[DFT (PBEsol)] Ta4V2C3N3 (P-62m): calculated band gap = 0.00 eV
[DFT (r2SCAN)] alpha-MnS (Fm-3m) (remark: not the ground state): calculated band gap = 0.00 eV
[GLLB-SC] Ruddlesden-Popper Sr2ZrO4 (I4/mmm), (001)-plane biaxial strain: -1.5%: calculated band gap = 6.40 eV
[DFT (r2SCAN)] TiBr2, 2D form, uniaxially strained by +1.2% along a shortest lattice vector: calculated band gap = 0.28 eV
[DFT (PBEsol)] tetragonal W3MoO12 (P4mm): calculated band gap = 0.15 eV
[HSE03] KNa4LiSb2 (R-3m): calculated band gap = 0.74 eV
[GLLB-SC] AlNbO4 (P-4m2), at 10 GPa: calculated band gap = 4.37 eV
[hybrid DFT (HSE06)] wurtzite MgS: calculated band gap = 4.45 eV